formula  system  method  remark  energy of the transition state less that on the clean surface, both relative to the gas [eV]
CH3OH(ads) → CH3O(ads) + H(ads) on Ru(0001) at a CH2CHCH2 precoverage of 2.9 nm⁻²  slab cell with a surface area of 1.02 nm²  rev-vdW-DF2  this method missed its lab check on clean surfaces' barriers; it binds differently on the clean surface  -0.01